monoclinic Cu8Rb3S6 (space group C2/m) / r²SCAN / density 4.87 g/cm³ / energy above competing phases 27 meV/atom / cohesive energy 3.62 eV/atom / states at Fermi level 0.34 per eV per atom
Br|Si2|H at −2.5% strain with 25×10¹² electrons per cm² / r²SCAN / Stark shift of the gap 23 meV
GaSe with 10^17.55 silver dopant atoms per cubic centimetre, synthesized at 800 °C with the anion share set to 1 / VASP (PBEsol) (remark: in holes, at the solubility limit) / log10 of the doping limit per cm³ 4.981
GaAs: GaAs with 1 B and 2 H added, and 1 Ga removed, in charge state −2, structure d2c1b4 / our DFT code (PBEsol) / energy from the start -0.76 eV
triclinic K2Li3O4Y (space group P-1) / r²SCAN+rVV10 / net magnetic moment 0.00 μB/atom
rock salt lanthanum nitride / r²SCAN / mean surface energy of the equilibrium shape 0.60 J/m² / share of the equilibrium shape on its main form of face 100 % / flatness of the equilibrium shape 1 / elongation of the equilibrium shape 1 / sphericity of the equilibrium shape 0.81 / formation energy of a 5 nm particle -1.414 eV per atom
cubic Au2LiSc (space group Fm-3m) / r²SCAN+rVV10 / net magnetic moment 0.00 μB/atom
OV⁰ defect in cubic SiC with one carbon atom in a back position at a strain of (+2, +2, −2)% / ΔSCF r²SCAN with transition dipole from the orbitals / radiative lifetime 49.2 ns
(331)-oriented cubic LaNaPd2 surface (space group Fm-3m) / r²SCAN / surface energy 0.73 J/m2
hexagonal lithium potassium tungstate (space group P63) / r²SCAN+rVV10 / net magnetic moment 0.00 μB/atom
Si: the Si(001) surface with 2 P and 4 H added, structure 0bf344 / our DFT code (PBEsol) / energy from the start -2.46 eV
rhombohedral BaFeO3 (space group R3m) / r²SCAN / density 6.16 g/cm³ / energy above competing phases -61 meV/atom / cohesive energy 5.31 eV/atom; vs measured: BaFeO3 (perovskite type): density = 6.303 g/cm³ (X-ray cell volume)
(001)-oriented orthorhombic AgBa2Pt surface (space group Pmmn) / r²SCAN / surface energy 0.28 J/m2
tetragonal AsLaRhSi2 (space group I4mm) / r²SCAN / energy above competing phases 187 meV/atom / states at Fermi level 0.29 per eV per atom
orthorhombic O7Po2S (space group Pmn21) / r²SCAN / volume 14.0 Å³/atom
(101)-oriented tetragonal B2BeIr2 surface (space group I4/mmm) / GGA-PBE / surface energy 2.26 J/m2